First-principles data

r²SCAN predicts that zinc thioaluminate (ZnAl$_{2}$S$_{4}$) in No. 4 has a magnetic moment of 0.00 μB per atom.